P$_\text{S}$ (next to 1 Sn and 2 Zr) in a sheet of ZrSn$_2$S$_6$ (16.7% P doping) was studied in SCAN, where its work function φ equals 6.61 eV.
The (110) facet of RuCuAl [F$\bar{4}$3m] (7.9 Å thick film) was studied in PW91, where its work function φ equals 4.51 eV.
Within r²SCAN+rVV10, the (010) facet of TaW [Cmme] (11.5 Å thick film) is found to have a work function φ of 5.03 eV.
The (001) surface of rock-salt YAs [Fm-3m] (14.6 Å film) was studied in DFT (PBE), where its work function φ equals 4.04 eV.